First-principles data

- clean Si(001)-(2×1), reaction Si2H6(g) → Si2H5* + H* (dissociative adsorption) at facing atoms of two dimer rows (bare Si and bare Si), surface cell area 2.36 nm²: r2SCAN+rVV10 zero-point correction to the adsorption energy before reaction 0.02 eV